First-principles data

[r²SCAN] Sn4Ni3 (C2/m): near-Fermi-level density of states (DOS, window half-width ≈ 0.2 eV) = 0.398 states/eV per atom
[GGA-PBE] PtNi, (110)-oriented slab, about 8 Å thick ({100} on the underlying cubic axes), with Cu for the outermost Pt: near-Fermi-level density of states (DOS, window half-width ≈ 0.2 eV) = 1.487 states/eV per atom, spin polarisation near the Fermi level = -67.99 %, largest local magnetic moment (spin contribution) = 0.669 Bohr magnetons
[GGA-PBEsol] CaBAs (C2/m), (010) surface, 3.6 Å film (remark: doubtful): near-Fermi-level density of states (DOS, window half-width ≈ 0.2 eV) = 0.849 states/eV per atom
[GGA-PBEsol] rock-salt nickel oxide (remark: doubtful): near-Fermi-level density of states (DOS, window half-width ≈ 0.2 eV) = 0.929 states/eV per atom